DFT results

When the (100) N$_4$Nb$_2$VZr surface [Imm2, orthorhombic] (thickness t = 4.5 Å) is calculated with r2SCAN meta-GGA, the mean distance to the nearest neighbour is 2.003 Å, the distance between the film's outermost nuclei is 2.977 Å and the shortest distance between two atoms is 1.934 Å. We ran r2SCAN+D3(BJ) on an isolated sheet of Se$_{12}$Ta$_7$ [C2/m, monoclinic] (N = 2 layers) and found that its mean distance to the nearest neighbour is 2.572 Å, its height between the outermost atoms is 22.78 Å and its mean spacing of the layers is 12.96 Å. We ran r2SCAN meta-GGA on the (110) monoclinic Pt$_3$Si surface (thickness t = 13.6 Å) and found that its mean distance to the nearest neighbour is 2.369 Å, its distance between the film's outermost nuclei is 11.68 Å and its shortest distance between two atoms is 2.334 Å. When the (010) ordered In$_{0.25}$Al$_{0.75}$Sb surface [Cm, monoclinic] (thickness t = 6.6 Å) is calculated with HSE06 hybrid DFT, the mean distance to the nearest neighbour is 2.680 Å, the distance between the film's outermost nuclei is 5.114 Å and the shortest distance between two atoms is 2.644 Å.